Computed values

formula, symmetry, case, method, result
TlSrWNbO6, "F-43m, #216", -, SevenNet-l3i5 (machine-learned potential), elastic constant C11 97.81 GPa; elastic constant C12 177.2 GPa; elastic constant C44 43.13 GPa
scandium gallium aluminum oxide ScGa2AlO6, "R3, #146", -, SevenNet-0 (machine-learned potential), lowest optical phonon at the zone centre (negative if imaginary) 155.4 cm⁻¹
indium gallium aluminum oxide InGa2AlO6, "Cm, #8", +1.5% (100) biaxial strain, PBE, calculated band gap 2.00 eV
scandium sodium fluoride ScNaF4, "R-3m, #166", uniaxial [0001] strain of +0.8%, PBE, lattice constant a 3.769 Å; lattice constant c 18.62 Å; density 3.129 g/cm³; mean distance to the nearest neighbour 2.153 Å; shortest distance from F to its first shell of neighbours 2.010 Å; longest distance from F to its first shell of neighbours 2.665 Å
ZrHfSiGe, "Pmmm, #47", -, r2SCAN, volume 18.5 Å³/atom
CuSbCl2I2, "P3m1, #156", at p = 2 GPa, PBE+D3+U, volume 26.6 Å³/atom
molybdenum tin silicide MoSnSi, "P3212, #153", -3% (0001) biaxial strain, PBEsol, lattice constant a 4.758 Å; lattice constant c 7.146 Å; density 8.631 g/cm³; mean distance to the nearest neighbour 2.695 Å; shortest distance from Mo to its first shell of neighbours 2.681 Å; longest distance from Mo to its first shell of neighbours 2.793 Å
In3Ga2As2Sb3, "Cm, #8", -, PBEsol, shortest distance from As to its first shell of neighbours 2.475 Å; longest distance from As to its first shell of neighbours 2.648 Å
niobium tungsten selenide NbW3Se8, "P-6m2, #187", +2% (0001) biaxial strain, rVV10, "density of states within about 0.4 eV of the Fermi level 0.244 states/eV per atom; energy relative to the unstrained cell 10.35 meV/atom; mean in-plane stress, positive in tension 3.687 GPa"
platinum selenide PtSe, -, isolated sheet, r2SCAN, mean distance to the nearest neighbour 2.440 Å; height between the outermost atoms 3.860 Å; lattice constant a 3.755 Å; mean distance from the Se site to its 3 nearest neighbours 2.440 Å
indium scandium oxide InSc3O6, "Pm, #6", at p = 2 GPa, r2SCAN, volume 12.5 Å³/atom
manganese cobalt gallium silicide Mn2Co4GaSi, "R-3m, #166", -, PBEsol, net moment 1.13 μB/atom